Simulation summary

With r2SCAN, we obtain for rhombohedral In2Ga5As7 in R3m (remark: doubtful: the gap is so narrow that the bands may be inverted) a hole effective mass (harmonic mean over directions) of 0.103 m_0.
Calculations on monoclinic Cs2AcLaSe4 in P2/m with SCAN+rVV10 (remark: doubtful) yield a hole effective mass (harmonic mean over directions) of 0.654 m_0.
Calculations on CsSnGaF6 in P1 with r2SCAN (remark: doubtful) yield a hole effective mass (harmonic mean over directions) of 2.429 m_0.
Calculations on orthorhombic SrCaHf2O6 in Imm2 with PBEsol yield a hole effective mass (harmonic mean over directions) of 0.773 m_0, a Voigt–Reuss–Hill shear modulus of 70.88 GPa, an E_Hill of 186.2 GPa, a Poisson's ratio (Hill) of 0.314 and a longitudinal sound velocity v_l (polycrystalline) of 5.961 km s⁻¹.
Calculations on monoclinic MgZnCd2Te2Se2 in Cm with PBEsol yield a hole effective mass (harmonic mean over directions) of 0.208 m_0, a Voigt–Reuss–Hill shear modulus of 15.92 GPa, an E_Hill of 42.87 GPa, a highest Γ-point phonon frequency of the simulation cell of 292.7 cm⁻¹, a MgZnCd2Te4–MgZnCd2Se4 mixing energy (Cm endmembers as reference) of 28.25 meV atom⁻¹ and a Poisson's ratio (Hill) of 0.347.
Calculations on orthorhombic B4PN3 in Imm2 with r2SCAN+rVV10 yield a hole effective mass (harmonic mean over directions) of 0.770 m_0 and a highest Γ-point phonon frequency of the simulation cell of 1299 cm⁻¹.
With LDA, we obtain for rhombohedral SnZnS2 in R3m a hole effective mass (harmonic mean over directions) of 0.530 m_0.
With HLE16, we obtain for In5Al2P7 in R3m a hole effective mass (harmonic mean over directions) of 0.307 m_0.
With SG4, we obtain for monoclinic Sr4SnGeO8 in C2/m (remark: doubtful) a hole effective mass (harmonic mean over directions) of 1.401 m_0.
Calculations on In6Si5 in R-3c with r2SCAN (remark: doubtful: the gap is so narrow that the bands may be inverted) yield a hole effective mass (harmonic mean over directions) of 0.204 m_0.
With BEEF-vdW, we obtain for monoclinic Al5P3As2 in Cm a hole effective mass (harmonic mean over directions) of 0.352 m_0.
With r2SCAN+D3(BJ), we obtain for monoclinic InSb3STe3Se2 in Cm a hole effective mass (harmonic mean over directions) of 0.376 m_0, a highest Γ-point phonon frequency of the simulation cell of 230.2 cm⁻¹ and an InSb3STe5–InSb3SSe5 mixing energy (Cm endmembers as reference) of -10.64 meV atom⁻¹.
Calculations on monoclinic Na2LiN9 in C2/m with vdW-DF2 yield a hole effective mass (harmonic mean over directions) of 2.238 m_0, a highest Γ-point phonon frequency of the simulation cell of 2145 cm⁻¹ and a NaN3–LiN3 mixing energy (R-3m endmembers as reference) of 7.002 meV atom⁻¹.
Calculations on rhombohedral LiFeZr2O6 in R3 with r2SCAN (remark: doubtful) yield a hole effective mass (harmonic mean over directions) of 2.823 m_0.
With TASK, we obtain for orthorhombic Ca2MgSe3 in Immm a hole effective mass (harmonic mean over directions) of 0.502 m_0 and a median of the energy distribution of optical transitions of 7.641 eV.
With r2SCAN, we obtain for triclinic CsK3H4O4 in P1 (remark: doubtful) a hole effective mass (harmonic mean over directions) of 2.900 m_0.